Calculations on C14H20AgF12N2O2 in P2/c, no. 13 with SevenNet-l3i5+D3(BJ) (machine-learned potential) yield an E_f of -0.70 eV/atom.